compound; symmetry; theory; result
ZnY2O4; Fd-3m; DFT-LDA; volume per atom 13.6 Å3/atom
RbNaZn2P2; P4mm; HSE06 hybrid DFT; lowest Γ-point phonon frequency excluding acoustic modes (imaginary reported as negative) 75.65 cm^-1
TiMoSi; P4/nmm; optB88-vdW; formation energy -0.46 eV atom⁻¹
CaTaO3; P4/mbm; DFT-LDA; volume per atom 11.8 Å3/atom